Simulation summary

Calculations on the neutral point defect V_Ta (9-fold site) in orthorhombic Ta5B2P [Fmmm] (32-atom cell) with GGA-PBEsol yield a density of states within about 0.4 eV of the Fermi level of 0.325 states/eV per atom.
With r2SCAN+SOC, we obtain for rhombohedral Mg4Pd3Au [R-3m] a density of states within about 0.4 eV of the Fermi level of 0.339 states/eV per atom.
Calculations on cubic Pd2AuBi [Fm-3m] with r²SCAN yield a density of states within about 0.4 eV of the Fermi level of 0.346 states/eV per atom.
With MS-B86bl, we obtain for hexagonal Pd6AlSn2 [P-62m] a density of states within about 0.4 eV of the Fermi level of 0.324 states/eV per atom.
Calculations on the neutral point defect V_Pt (site 2 of 3) in orthorhombic Mg2Pt5Au [Pbam] (32-atom cell) with r2SCAN+D3(BJ)-ATM+SOC yield a density of states within about 0.4 eV of the Fermi level of 0.700 states/eV per atom.
With HISS, we obtain for the point defect Ni_Cu in hexagonal Cu3Sn [P6_3/mmc] (1 in 18) a density of states within about 0.4 eV of the Fermi level of 0.217 states/eV per atom.
Calculations on orthorhombic Cs2Fe4SbP3 [Amm2] with HSE yield a density of states within about 0.4 eV of the Fermi level of 0.520 states/eV per atom.
Calculations on Pt2Si [P31m] with r²SCAN yield a density of states within about 0.4 eV of the Fermi level of 0.172 states/eV per atom.
With MS-PBEl, we obtain for tetragonal TaPd [P4/nmm] a density of states within about 0.4 eV of the Fermi level of 0.562 states/eV per atom.
With HISS, we obtain for orthorhombic TaCuGe [Pnma] a density of states within about 0.4 eV of the Fermi level of 0.144 states/eV per atom.
With GGA-PBEsol, we obtain for a neutral Y vacancy in YCu3O4 [Pm-3n] (32-atom cell) a density of states within about 0.4 eV of the Fermi level of 0.446 states/eV per atom.
Calculations on the point defect Ti_Nb in trigonal NbW3Mo2C3 [P3m1] (1 in 4) with r²SCAN yield a density of states within about 0.4 eV of the Fermi level of 0.413 states/eV per atom.
Calculations on the point defect Ir_Rh in tetragonal TiRhAl5 [P4/mmm] (1 in 4) with optB86b-vdW yield a density of states within about 0.4 eV of the Fermi level of 0.414 states/eV per atom.
With GAM, we obtain for the point defect Hf_Sc (14-fold site) in rhombohedral Sc4PtPd2Zn [R-3m] (1 in 16) a density of states within about 0.4 eV of the Fermi level of 0.867 states/eV per atom.
With BEEF-vdW, we obtain for Zr substituting for Hf (site 2 of 2) in Hf2AsP [R3m] (1 in 26) a density of states within about 0.4 eV of the Fermi level of 0.201 states/eV per atom.
With SCAN, we obtain for Zr6TiBi2 [P31m] a density of states within about 0.4 eV of the Fermi level of 0.774 states/eV per atom.
Calculations on the neutral point defect V_Ga in tetragonal SrCuGaSi2 [I-4m2] (25-atom cell) with HSE yield a density of states within about 0.4 eV of the Fermi level of 0.211 states/eV per atom.
With r²SCAN, we obtain for tetragonal FeIn2Se4 [I-42m] a density of states within about 0.4 eV of the Fermi level of 0.124 states/eV per atom, a spin polarisation near the Fermi level of -98.63 % and a largest spin moment on one atom of 3.436 μB.
With SOGGA, we obtain for the point defect C_N in orthorhombic Ti4N [Cmmm] (1 in 6) a density of states within about 0.4 eV of the Fermi level of 0.954 states/eV per atom.
With HSE, we obtain for the neutral point defect Si_i in trigonal ordered Sn0.25Si0.75 [P3m1] (48-atom cell) a density of states within about 0.4 eV of the Fermi level of 0.063 states/eV per atom.
Calculations on the neutral point defect V_I in rhombohedral Pb2AsI [R3m] (28-atom cell) with AM05 yield a density of states within about 0.4 eV of the Fermi level of 0.186 states/eV per atom.
With r²SCAN, we obtain for the point defect Ti_Zr in tetragonal ScZrPd6 [P4/mmm] (1 in 4) (remark: doubtful) a density of states within about 0.4 eV of the Fermi level of 0.338 states/eV per atom.
Calculations on a neutral Se-on-Ag antisite (site 3 of 3) in Ag5SnSe6 [C2/m] (36-atom cell) with r²SCAN yield a density of states within about 0.4 eV of the Fermi level of 0.388 states/eV per atom.
With r²SCAN, we obtain for MnPt8 [I4/mmm] a density of states within about 0.4 eV of the Fermi level of 1.015 states/eV per atom, a spin polarisation near the Fermi level of 14.58 % and a largest spin moment on one atom of 4.122 μB.